Computed values

Calculations on rhombohedral AlZnAu2Sc4 (space group R-3m) with HISS yield a calculated bandgap energy of 0.00 eV.

With r2SCAN meta-GGA, we obtain for orthorhombic Pb2MgCaBa2 (space group Pmc21) (1 + 1 superlattice) a calculated bandgap energy of 0.32 eV.

Calculations on monoclinic CoSrBaGe (space group Pm) (1 + 1 superlattice) with HSE06 hybrid DFT yield a calculated bandgap energy of 0.00 eV.

With HSE06 hybrid DFT, we obtain for tetragonal BSi2As (space group I-42d) a calculated bandgap energy of 0.65 eV.

With HSEsol, we obtain for orthorhombic Ir7CoFe4 (space group Cmmm) (remark: not the ground state) a calculated bandgap energy of 0.00 eV.

With TASK, we obtain for monoclinic ZnHgS2 (space group Cm) a calculated bandgap energy of 1.61 eV.

With LDA (VWN), we obtain for monoclinic CuPdTe4 (space group P2/m) a calculated bandgap energy of 0.00 eV.

With DFT-LDA, we obtain for monoclinic BiPbSnSbO4Cl2 (space group Cm) (2 + 2 superlattice) a calculated bandgap energy of 1.59 eV.

With DFT-LDA, we obtain for Zr6Al2BC (space group Fm-3m) (1 + 1 superlattice) a calculated bandgap energy of 0.00 eV.

Calculations on trigonal SnMgPbTe3 (space group P3m1) with ωB97X yield a calculated bandgap energy of 4.07 eV.

Calculations on a two-dimensional crystal of SnMgSi2O6 (two layers, parallel, Sn over Si) with DFT-LDA yield a calculated bandgap energy of 2.85 eV.

With r²SCAN+D3(BJ), we obtain for a two-dimensional crystal of WSTe a calculated bandgap energy of 1.35 eV.

With LDA (VWN), we obtain for tetragonal NiCo (space group P4/mmm) (3 + 3 superlattice) a calculated bandgap energy of 0.00 eV.

Calculations on trigonal SrBaAt4 (space group P-3m1) (1 + 1 superlattice) with DFT-LDA yield a calculated bandgap energy of 2.66 eV.

With HSE06+D3, we obtain for a two-dimensional crystal of BSe a calculated bandgap energy of 3.52 eV.

With GGA-PBEsol, we obtain for trigonal AlAuS2 (space group P3m1) a calculated bandgap energy of 1.06 eV.

Calculations on Ru2P2SeS (space group Pc) (2 + 2 superlattice) with HSE06 hybrid DFT yield a calculated bandgap energy of 1.14 eV.

Calculations on tetragonal VTaTi2N2 (space group P4mm) with DFT-LDA yield a calculated bandgap energy of 0.00 eV.

Calculations on orthorhombic CuCaBaLiO4 (space group Pmmm) (1 + 1 superlattice) with HSE06 hybrid DFT (remark: doubtful: two programs disagree under PBEsol) yield a calculated bandgap energy of 1.87 eV.

With HSE06 hybrid DFT, we obtain for monoclinic BiHg2SbAs2 (space group Pm) (1 + 1 superlattice) a calculated bandgap energy of 0.00 eV.

Calculations on rhombohedral InSc3Se3S3 (space group R3) (1 + 1 superlattice) with Hartree-Fock yield a calculated bandgap energy of 8.24 eV.

Calculations on tetragonal NaPoSe2 (space group I41/amd) with HSE06 hybrid DFT yield a calculated bandgap energy of 0.00 eV.

With r2SCAN meta-GGA, we obtain for tetragonal Hg2CuBS4 (space group I-4) a calculated bandgap energy of 0.44 eV.

Calculations on cubic MnMoVGe (space group F-43m) with PBEsol+DMFT (remark: not the ground state) yield a calculated bandgap energy of 0.00 eV.